DFT results

We ran DFT (r2SCAN) on YMg5In6 (space group Immm) and found that its reflection dip wavelength λ_dip is 600 nm and its reflectivity at the bottom of the spectral dip is 70 %.
We ran DFT (r2SCAN) on Y3Rh2IrSn3 (space group P-62m, no. 189) and found that its reflection dip wavelength λ_dip is 680 nm and its reflectivity at the bottom of the spectral dip is 42 %.
We ran DFT (r2SCAN) on LaYAuZn (space group F-43m) and found that its reflection dip wavelength λ_dip is 540 nm and its reflectivity at the bottom of the spectral dip is 46 %.
When YPt2ZnGa2 (space group P-3m1) is calculated with DFT (r2SCAN), the reflection dip wavelength λ_dip is 490 nm and the reflectivity at the bottom of the spectral dip is 39 %.
When Ti3Ta2Nb7 (space group Immm, no. 71) is calculated with DFT (r2SCAN), the reflection dip wavelength λ_dip is 510 nm and the reflectivity at the bottom of the spectral dip is 48 %.
When Y6CO3N2 (space group C2/m, no. 12) is calculated with DFT (r2SCAN), the reflection dip wavelength λ_dip is 590 nm and the reflectivity at the bottom of the spectral dip is 2 %.
We ran DFT (r2SCAN) on TaCrPt6 (space group P4/mmm, no. 123) and found that its reflection dip wavelength λ_dip is 550 nm and its reflectivity at the bottom of the spectral dip is 56 %.
When Sc3Zr4TaN8 (space group R-3m, no. 166) is calculated with DFT (r2SCAN), the reflection dip wavelength λ_dip is 410 nm and the reflectivity at the bottom of the spectral dip is 8 %.